Calculated properties

With r2SCAN ΔSCF, we obtain for an O atom (neighbours Ga at 1.87 Å (which has 4 O), In at 2.04 Å (5 O), In at 2.04 Å (4 O); 2.4 Å from the defect) at an O vacancy holding one H (charge +1; as H on metal; the missing O was bonded to 4 In; nearest metals In at 2.1 Å, In at 2.3 Å, In at 2.3 Å, In at 2.5 Å and In at 3.1 Å) in amorphous InGaZnO_x (In/Ga/Zn molar ratio 3/1/1) (remark: not checked against measurements; a learned potential made the glass; without the cell's charged background, about 0.2 eV higher per unit of positive charge) an O 1s XPS binding energy shift vs. the mean over O atoms in the defect-free film of 0.37 eV.

Calculations on an O atom (in O4Ru; bonded to Ru, and to N of the surface) of reacted RuO4 (split into O3Ru (on Ga and N) and O (on Ga)) on bare GaN(10-10) surface (adsorbed at a surface density of 1.01 × 10¹⁴ per cm²) with r2SCAN on r2SCAN+rVV10 geometries (remark: other products may be lower; less sure, as electrons probably drifted into a level that the hole pulls down) yield a Bader charge of O with the core hole (hole charge included) of -0.41 e and a screening electrons gained by the adsorbate with the core hole (Bader count, which overstates charge transfer) of 0.63.

Calculations on the reaction Al(C2H5)3* → Al(C2H5)2* + C2H5* on Al-terminated Al3Ta(110) precovered with 7.2 CH3 per nm² (1.4 nm² cell) with optB88-vdW//rev-vdW-DF2 (remark: the same calculation in rev-vdW-DF2 missed its lab check on clean surfaces' barriers; the layer has a lower arrangement that the search missed; only an estimate, as no saddle converged) yield a transition-state energy relative to the gas-phase reactant of 0.97 eV.

Calculations on the formation of atomic boron and hexafluoroacetylacetonate from BOC(CF$_{3}$)(CHC(CF$_{3}$)(O)) on Rh(100) (all species adsorbed) (hfac: hexafluoroacetylacetonate) with RPBE//rev-vdW-DF2 (remark: not checked against measurements) yield a ΔE$_{rxn}$ (species adsorbed separately) of 0.08 eV.

Calculations on a free-standing (100) film of 6 cation layers cut from polar orthorhombic (Pca21) ZrO2 (polar axis c, with 4 H2O taken up on each face per 26 Å² cell) with HSE06 on r2SCAN+rVV10 geometries (remark: not checked against measurements; the bare film is only metastable; some molecules are loosely bound and turn easily; sensitive to the arrangement of H) yield an ionization potential change ΔI compared with the bare slab (bulk valence band top to vacuum level, both faces averaged) of -1.28 eV.

Calculations on the aqueous conversion of [Y(C2H6O7P2)(H2O)7]⁺ (capped square antiprismatic, singlet, ligand bound by 2 phosphoryl O, protonated at alcohol O and phosphoryl O ×2) to [Y(C2H6O7P2)(H2O)5]⁺ (capped trigonal prismatic, singlet, ligand bound by 2 phosphoryl O, protonated at alcohol O and phosphoryl O ×2) (balanced by liquid water; ligand, in any protonation state: 1-hydroxyethane-1,1-diphosphonate) with PBE0-D3(BJ)/SMD//B3LYP-D4 with no outer waters (remark: not checked against measurements) yield a change in standard Gibbs free energy at 25 °C of -19.2 kJ/mol.

With optB86b-vdW on r2SCAN geometries, we obtain for Si-site Sb (SbSi) in NiSi$_{2}$ in Fm-3m, No. 225 (Δμ$_{i}$ ≤ 0 and vacancy E$_{f}$ ≥ 0 as the only bounds on the rich limits, no limits from other compounds) (remark: not checked against measurements) a solution energy of Sb under Ni-rich conditions, relative to bulk Sb of 1.28 eV and a solution energy of Sb under Si-rich conditions, relative to bulk Sb of 1.77 eV.

With r2SCAN+rVV10//rev-vdW-DF2, we obtain for the reaction MoCp2Cl2* → MoCpCl2* + (Cp)* on Mo(110) precovered with 6.8 Cl per nm² (1.75 nm² cell) (remark: the same calculation in rev-vdW-DF2 missed its lab check on clean surfaces' barriers; an adsorbed state may be short-lived; the path may rise further; only an estimate, as no saddle converged) a barrier height from the adsorbed reactant to the transition state of 1.35 eV.

Calculations on interstitial Be in the core of the full 60° dislocation of Si in Fd-3m, No. 227 (Burgers vector 1/2⟨110⟩, line along ⟨110⟩, glide plane (111), core structure: glide set, with a 5/7 ring and its core atoms paired along the line, one defect per 15.4 Å of line) with HSE06 on r2SCAN geometries (remark: the same calculation in r2SCAN missed its lab check) yield a defect–dislocation interaction energy, attraction counted as positive, Fermi energy 0.23 eV above the valence band edge of 0.86 eV and a defect–dislocation interaction energy, attraction counted as positive, Fermi energy 0.73 eV above the valence band edge of 1.54 eV.

With DFT-PBEsol, we obtain for the band of the symmetric C-H stretch of CH2 bonded to O and Ru (one mode per cell) at the reacting site after the step OMe* → H2C=O* + H* (earlier: OMe is adsorbed alone) on bare (0001)-oriented Ru (cell area 1.0 nm²) (remark: not checked against measurements; the product may have lower forms) an integrated IR absorption intensity per cell, polarised along the surface normal of 4.7 km/mol.

With DFT-HSE06, we obtain for Si-on-Ga substitutional defect near the amorphous SiO$_{2}$/amorphous InGaZnO$_{4}$ heterointerface (a-InGaZnO$_{4}$ side, 3.0 Å from interface 2, site with 4 O nearest neighbors) (remark: one site in one model) a net spin moment, q = +1 of 0.00 μ_B, a distance from the Si atom to its nearest bonded neighbor, O, in the +1 charge state of 1.635 Å and an IAO charge on the silicon atom (q = +1) of 1.67 e.

Calculations on the ligand transfer F* + Zn(CH3)2 → CH3* + ZnF(CH3), which hands CH3 to a top Zr atom (originally bonded to 6 F) on (-111) surface of β-ZrF$_{4}$ (1.80 nm² surface cell) with r2SCAN+rVV10 (remark: not checked against measurements) yield an adsorption energy before reaction (negative if bound) of -0.54 eV, a reaction energy from the separated reactants to the separated products of 1.33 eV, a final-state energy before desorption, relative to the separated reactants of 0.04 eV and an energy of the desorbed gaseous product relative to its adsorbed state of 1.29 eV.

Calculations on a Fe interstitial defect ($\mathrm{Fe_{i}}$) in zinc-blende GaAs in F-43m, No. 216 (most stable configuration of each charge state) with DFT-r2SCAN yield a relaxation volume ΔV$_{rel}$ of the +1 charge state, Fermi energy at the valence band edge of 8.8 Å3, a relaxation volume for q = +1, E$_{F}$ at the CBM of 26.5 Å3, a formation energy shift per percent of tensile biaxial (001) strain, q = +1, at E$_{F}$ = E$_{V}$ of -45 meV/%, a lowest slope of formation energy vs. tensile strain among defect orientations, uniaxial stress along [110], charge +1, Fermi level at the valence band maximum of -27 meV/% and a maximum strain derivative of the defect formation energy over orientations, uniaxial tension along [110], charge state +1, Fermi level at the VBM of -18 meV/%.

Calculations on Co(Me-amd)2 adsorbed on Co/Si-terminated CoSi(100) precovered with 2.6 Me-amd per nm² (1.56 nm² cell, Me-amd: N,N'-dimethylacetamidinate) with rev-vdW-DF2 (remark: this method missed its lab check on clean surfaces; the surface itself rearranges; the layer rearranges into a higher form than its reference, and a lower one may exist) yield an adsorption energy (negative values indicate binding) of -1.11 eV and a coverage-induced change in adsorption energy from the clean surface (positive if weaker) of 3.75 eV.

Calculations on the complex formed by Si-site Al and Si-site Al (AlSi–AlSi) in 4H-SiC (most stable configuration of each charge state) with DD-r2SCAN (remark: the pair may not be bound; not checked against measurements) yield a lowest diagonal component of the elastic dipole tensor in its principal axes, for charge state -2 and a Fermi level at the valence band edge (positive if it swells the crystal) of 9.0 eV, a middle principal elastic dipole moment at charge -2, Fermi level at VBM (sign convention: positive expands the crystal) of 9.2 eV and a largest principal value of the elastic dipole tensor in charge state -2 with the Fermi level at the VBM (positive for lattice expansion) of 16.0 eV.

Calculations on an O atom (bonded to 3 Ga; 2.67 Å from the defect) at an O vacancy (charge +2; the missing O was bonded to 3 Ga; nearest metals Ga at 2.1 Å, Ga at 2.5 Å, Ga at 2.8 Å, Ga at 3.1 Å and Ga at 3.2 Å) in amorphous In-Ga oxide (In:Ga = 1:5) with DFT-r2SCAN (remark: such values missed their lab check; a learned potential made the glass) yield a ¹⁷O quadrupolar coupling constant C_Q of 5.83 MHz and an EFG tensor asymmetry of 0.08.

With ωB97M-V//r2SCAN+rVV10, we obtain for the reaction Al(OiPr)3* → Al vacancy + Al(OiPr)3(g) at a top Al atom (originally bonded to 3 F and 3 O) on fluorinated α-phase Al$_{2}$O$_{3}$(0001) with 10.2 F per square nanometre (reconstructed surface, 1.37 nm² cell) (remark: not checked against measurements; the surface has many rebuilt forms, and lower ones may exist) an energy to desorb the etch product of 7.44 eV.

Calculations on the WOF$_{4}$ + CH$_{3}$CH$_{2}$OH → WO(CH$_{3}$CH$_{2}$O)F$_{3}$ + HF TS (protolysis, gas phase) (singlet reaction channel) with ωB97X-D3(BJ) yield an imaginary-mode wavenumber (magnitude) of 714 cm-1 and a net Hirshfeld charge on the first reactant moiety of -0.16 e.

Calculations on an O atom (bonded to 2 Ga and 2 Zn at 1.87 to 2.21 Å) in amorphous gallium zinc oxide with an atomic Ga:Zn ratio of 1:1 (defect-free, melt-quenched sample 8) with DFT-r2SCAN (remark: such values missed their lab check; a learned potential made the glass; the sign means little, as η is near 1) yield a ¹⁷O quadrupolar coupling constant C_Q of -2.08 MHz and an EFG tensor asymmetry of 0.96.

With r2SCAN+rVV10//rev-vdW-DF2, we obtain for dissociation of adsorbed AlCl3 into AlCl2* and Cl* on Al-terminated Al3Ti(110) bearing 3.6 CH3CH(CH3)O per nm² (cell cross-section 1.4 nm^2) (remark: the same calculation in rev-vdW-DF2 missed its lab check on clean surfaces' barriers; the layer rearranges into a higher form than its reference, and a lower one may exist; an adsorbed state may be short-lived; no saddle was found on the path) a proposed-path barrier height above the adsorbed initial state of 0.20 eV.

With PBEsol ΔSCF on r2SCAN+rVV10 geometries, we obtain for a surface Ta atom (bonded to 10 Ta, and to Cl of the adsorbate; level with the adsorbate-free surface's top heavy atom) beside reacted ClF3 (split into Cl (on Ta) and 3 × F (on Ta)) on bare Ta(110) (coverage 0.81 per nm²) (remark: its lab check passed, but had no case like this; other products may be lower) a BE(Ta 4f7/2) relative to the Fermi edge with single-line experimental calibration of 22.07 eV and a XPS chemical shift of Ta 4f7/2 from the substrate component of 0.50 eV.

With ωB97M-V//r2SCAN+rVV10, we obtain for the etch step (*N)3Si(NH2) + HF(g) + HF(g) → (*N)3SiF + HF(g) + NH3(g) (HF replacing NH2, with a second HF as the proton's relay) on amorphous Si3N4 with 4.3 NH2 and 4.3 NH per nm² (at a site where one Si atom starts bonded to N at 1.73, N at 1.73, N at 1.79, N at 1.79 Å, 1.16 nm² cell) (remark: r2SCAN+rVV10 missed its lab check on barriers; a higher saddle may lie on the way; its edge-sharing tetrahedra may be unusually reactive; one patch of a glass that a learned potential made; one site of one small amorphous model; the saddle covers only a later part of the step; the saddle covers only part of the step; the surface is metastable, as it has a lower form) an energy barrier of the back reaction from the adsorbed products of 1.02 eV.

Calculations on Mg on Al's site next to Si on Al's site in rhombohedral LaAlO3 in R-3c (charge 0, C1 symmetry, local vibrational mode: the only one, mostly of atoms other than the defect's Si) with DFT-r2SCAN (remark: its lab check passed, but had no case like this; may lie within the host's longitudinal optical band) yield a change in harmonic wavenumber when the defect's silicon-28 atom is replaced by silicon-30 of -1.7 cm-1 and a change in harmonic vibrational frequency on ¹⁸O labelling of one ¹⁶O lying 1.75 Å from the Si of the defect of -6.7 cm-1.

Calculations on a C atom (in C5H7CuO2; bonded to O and 2 C; one of 2 alike) of the adsorbed product of the step Cu(acac)2 → Cu(acac)* + acac* on bare Al(111) (coverage 0.91 per nm²) with RPBE ΔSCF on r2SCAN+rVV10 geometries (remark: its lab check passed, but had no case like this; the product may have lower forms; a charge-transfer final state, so the main line may lie higher) yield a BE(C 1s) relative to the Fermi edge with single-line experimental calibration of 285.86 eV.

Calculations on the complex formed by Ti-site Mg and O-site F (MgTi–FO) in anatase (TiO$_{2}$) (charge 0, spin 1/2, about C2v symmetry, nucleus: Ti with 6 O at 1.84 to 2.07 Å, 2.07 Å from the atom with the most spin, mean of 2 alike) with r2SCAN on HSE06 geometries (remark: this charge is never the stable one; in a test radical the isotropic part was over 25% off the all-electron value) yield an A$_{iso}$(⁴⁷Ti) of 4.97 MHz and an A$_{dip}$(⁴⁷Ti) (A∥ = A$_{iso}$ + 2A_dip) of -0.23 MHz.

Calculations on an In atom (bonded to 6 O at 2.03 to 2.26 Å) in amorphous InGaZnO_x (In/Ga/Zn molar ratio 2/3/1) (defect-free, melt-quenched sample 5) with HSE06 on r2SCAN geometries (remark: such values missed their lab check, which had only other elements; a learned potential made the glass) yield a ¹¹⁵In quadrupolar coupling constant C_Q of -230 MHz.

With rev-vdW-DF2 with HSE06 band edges, we obtain for O-site C (CO) in zircon-type ZrSiO$_{4}$ (atoms exchanged with reservoirs of the pure elements) (remark: not checked against measurements) a formation energy with the Fermi level at midgap of 8.93 eV and a defect charge state q (E$_{F}$ at midgap) of 0.00 e.

Calculations on the gas-phase adduct of Ta(CH$_{3}$)$_{3}$(OH)Cl with H$_{2}$O preceding protonolysis to Ta(CH$_{3}$)$_{3}$(OH)$_{2}$ and HCl (spin singlet) with ωB97X-D3(BJ) yield an interatomic distance R(Ta-Cl) for the bond cleaved during the reaction of 2.39 Å, a Mayer bond order of the reaction's scissile Ta–Cl bond of 1.03, an interatomic distance R(H-O) for the bond cleaved during the reaction of 0.97 Å, a Mayer bond order of the reaction's scissile H–O bond of 0.96, a r(Ta–O) for the bond made in the reaction of 2.50 Å and a Mayer bond index of the Ta-O bond that the reaction creates of 0.24.

Calculations on Ge–Si bond scission in Ge(OH)$_{3}$-SiH$_{3}$, a molecular model of SiGe, via acidic hydrolysis with H$_{3}$O⁺ in water (dissociative reaction path, 1 M etchant, 3 added explicit waters) with ωB97M-V/SMD//B3LYP-D4 (remark: this method missed its lab check; the change with temperature is unreliable; probably too high, as the hydronium must stay beside the bond; ωB97M-V's barriers for Ge and SiGe are far above those from measured etch rates) yield a ΔG‡ at 80 °C (maximum rise in G from the reactants or any prior minimum) of 243.1 kJ/mol, a common logarithm of the transition-state theory (TST) rate per bond per second in 1 molar etchant at 80 °C of -23.1, a ΔG‡ at 160 °C (maximum rise in G from the reactants or any prior minimum) of 259.2 kJ/mol and a common logarithm of the transition-state theory (TST) rate per bond per second in 1 molar etchant at 160 °C of -18.3.

Calculations on Pd on C's site in C in Fd-3m (in its lowest form at each charge) with DFT-HSE06 (remark: the spin is unsure) yield a donor level (+1/0) above E$_{v}$ of 2.25 eV, a pressure coefficient of the (+1/0) charge transition level with respect to the valence band edge of 4 meV/GPa and a pressure dependence of the (+1/0) level depth below E$_{C}$, d(E$_{C}$ − E$_{T}$)/dP of 1 meV/GPa.

Calculations on a free-standing (100) slab, 0.74 nm thick, of Ni$_{2}$Si in Pnma, No. 62 (18 atomic layers, symmetric Ni termination, as-cut d$_{12}$ = 0.63 Å to the subsurface Ni layer, T = 300 K, I ∥ [010]) with RPBE on rescaled r2SCAN geometries (remark: not checked against measurements) yield a ballistic conductance per unit width at E − E$_{F}$ = -0.2 eV of 8.14 G₀/nm, a ballistic conductance per unit width at E − E$_{F}$ = -0.1 eV of 7.26 G₀/nm, a ballistic conductance per unit width at E − E$_{F}$ = +0.1 eV of 6.02 G₀/nm and a ballistic conductance per unit width at E − E$_{F}$ = +0.2 eV of 5.34 G₀/nm.

With harmonic transition-state theory on RPBE//rev-vdW-DF2, we obtain for the reaction Cu(CH3CH(CH2)CH3)* + H* → Cu* + CH3CH(CH3)CH3* on Al/Cu-terminated θ-CuAl2(101) (remark: the barrier may be far too high, as the path may not begin at the reactant's lowest pose; the path may not begin at the reactant's pose) a log10 of the reverse reaction rate per site in s⁻¹ at unit coverages and 300 °C of -1.9.